Simulation summary

LuO3Y (space group P3m1, #156); GW (G0W0 from PBE) (remark: doubtful: the result may have an error that comes from the set-up or the analysis); computed smallest direct gap: 4.405 eV
FeSeS (space group Pmn21); GW (G0W0 from PBEsol); computed smallest direct gap: 1.019 eV
ordered In0.5Al0.5P0.5Sb0.5 (space group P3m1, #156); PW91 (remark: doubtful: the gap is so narrow that the bands may be crossed or inverted); computed smallest direct gap: 0.085 eV
ordered W0.5Mo0.5S1.5Se0.5 (space group P3m1, #156); PBE+D3(BJ); computed smallest direct gap: 1.424 eV